DFT results

## Zr4TiSn3O16 [Pmm2]
HSE06 hybrid DFT results
remark: doubtful: the cell and its end members may not have kept one structure
enthalpy of mixing ΔH$_{mix}$ from the Pmma end members ZrTiO$_4$ and ZrSnO$_4$: 1.629 meV/atom